[r²SCAN shifted to the HSE06 gap] GaSnF5 (C2/c): n_∞ = 1.67, high-frequency dielectric constant = 2.80, index of refraction at 589 nm = 1.70, long-wavelength birefringence = 0.077, Δn(589 nm) = 0.093, Abbe number V_d = 29